Computed values

formula & symmetry & case & functional & 1D u$_{rms}$(Hg) at 298 K (r2SCAN) [angstrom] \\
\hline
CdHgSeTe & R3m, no. 160 & element: Hg & r2SCAN+rVV10, harmonic & 0.218 \\